DFT results

Formula; Space group; Case; Functional; Remark; Result; measured
InGa5As6; P31m; (10-10) surface, 12.1 Å film; GGA-PBEsol; -; "mean distance to the nearest neighbour 2.446 Å; distance between the film's outermost nuclei 10.90 Å; shortest distance between two atoms 2.396 Å"; -
Al3PAsSb; Imm2; (010) surface, 4.1 Å film; GGA-PBE; -; electron affinity 3.65 eV; -
(100) GaScO3 surface; No. 12; 18.8 Å thin film; GGA-PBE; -; electron affinity 2.94 eV; -
MoTiN2; No. 194; Mn dopant on a Ti site, substitution level 1/8; SevenNet-l3i5 (machine-learned potential); -; substitution energy 2.36 eV; -
WHfLi2O6; No. 5; -; MACE-MPA-0 (machine-learned potential); -; volume 12.9 Å³/atom; -
(11-20) ordered Cd0.5Hg0.5Te surface; No. 160; 9.4 Å thin film; GGA-PBE; -; "mean distance to the nearest neighbour 2.807 Å; distance between the film's outermost nuclei 7.566 Å; shortest distance between two atoms 2.795 Å"; -
berndtite (SnS2); No. 164; -; HSE06@PBE; -; calculated band gap 2.06 eV; band gap = 2.2 eV (298 K, direct)
(11-20) ordered InAs0.5Sb0.5 surface; No. 156; 4.5 Å thin film; MACE-MPA-0 (machine-learned potential); -; surface energy 0.33 J/m2; -
MnFeGe2; P21; -; PET-OMat-S (machine-learned potential); -; formation energy -0.12 eV/atom; -
InGaScAlO6; R3; -; GGA-PBE; -; energy of mixing from InGaAl2O6 and InGaSc2O6 in the R3 structure 19.43 meV/atom; -
ordered YSc0.5Ga0.5N2; No. 12; -; WC; -; calculated band gap 0.56 eV; -
PtSe2; -; two-dimensional structure; GGA-PBE; -; electron affinity 4.24 eV; -
HfCl4; No. 2; neutral Cl vacancy (2-fold site), supercell of 30 atoms, under chlorine-rich conditions; DFT-LDA; doubtful: it includes the strain energy of another functional's geometry; formation energy 4.80 eV; -
In3NPAs; P3m1; (11-20) surface, 6.0 Å film; GGA-PBEsol; -; electron affinity 4.51 eV; -
CaZrO3; P3m1; -; MACE-MPA-0 (machine-learned potential); -; formation energy -3.26 eV/atom; CaZrO3 (Pnma): formation enthalpy = -1766.9 kJ/mol (298 K)
ordered PbSe0.8Te0.2; No. 12; -; GGA-PBE; doubtful; mean electron effective mass 0.12 m_e; -
Pd5La; No. 191; -; GGA-PBEsol; -; density of states within about 0.4 eV of the Fermi level 0.718 states/eV per atom; -
antifluorite K2O; Fm-3m; (110) surface, 6.7 Å film; PBE+D3(BJ); -; ionization energy 2.56 eV; -
HfSi3O8; No. 12; neutral O vacancy (site 3 of 3), 24-atom simulation cell; GGA-PBEsol; -; "mean outward shift of the defect site's first shell of neighbours -0.204 Å; largest shift of a host atom 0.581 Å"; -
Sn2GeSeTe2; P3m1; (11-20) surface, 8.5 Å film; HSE06@PBE; -; calculated band gap 1.13 eV; -
ordered Sn0.5Si0.5O2; No. 20; -; GGA-PBEsol; -; "shear modulus (Hill average) 15.83 GPa; Young's modulus (Hill average) 31.54 GPa"; -
Al2CuMg; -; (001) slab, thickness of about 14 Å, with substitution of the outermost Al by Ge; GGA-PBEsol; -; "mean distance to the nearest neighbour 2.508 Å; height between the outermost atoms 13.25 Å; distance from a replaced site to the nearest atom of the rest of the film 2.409 Å"; -
rock-salt YSe; Fm-3m; neutral Se interstitial, 32-atom cell, Y-rich; PET-MAD-S 1.6 (machine-learned potential); -; formation energy 5.99 eV; -
ordered InGa0.5Al0.5O3; No. 146; neutral O vacancy (next to 1 Al and 1 Ga), 40-atom supercell, referenced to the pure elements; GGA-PBEsol; -; formation energy 4.98 eV; -
(11-20) α-BeO surface; -; 5.4 Å thin film; GGA-PBE; doubtful: it includes the strain energy of another functional's geometry; surface energy 1.78 J/m2; -
IrRuMo2O8; No. 10; -; MACE-MPA-0 (machine-learned potential); doubtful: it relaxed to a cell whose proportions differ from the given one's by over 8%; bulk modulus 220 GPa; -
Al3InAs4; P-43m; -; PET-OMAD-S (machine-learned potential); -; volume 24.1 Å³/atom; -
Sb2SSeTe; R3m; -; r2SCAN+D4; doubtful: it includes the strain energy of another functional's geometry; formation energy -0.22 eV/atom; -
In5AlP3As3; No. 6; -; PET-OMAD-S (machine-learned potential); -; "shear modulus (Hill average) 28.96 GPa; Young's modulus (Hill average) 75.04 GPa; highest zone-centre vibration of the computed cell 343.4 cm⁻¹; energy of mixing from In2PAs and Al2PAs in the Pm structure 9.101 meV/atom; Poisson's ratio (Hill average) 0.296; Vickers hardness (empirical estimate) 4.373 GPa"; -
Cu2Sb-type MnAlGe; P4/nmm; (100) surface, 7.7 Å film; optB86b-vdW; doubtful: it includes the strain energy of another functional's geometry; surface energy 1.67 J/m2; -
IrSeTe; No. 146; neutral Te vacancy (site 1 of 2), 24-atom simulation cell; GGA-PBE; -; "mean outward shift of the defect site's first shell of neighbours 0.032 Å; largest shift of a host atom 0.200 Å"; -
(110) zinc-blende GaAs surface; No. 216; 16.1 Å thin film; PBE+D3(BJ); doubtful: it includes the strain energy of another functional's geometry; surface energy 0.83 J/m2; surface energy = 0.87 J/m² ((110) face, fracture energy, fracture experiments)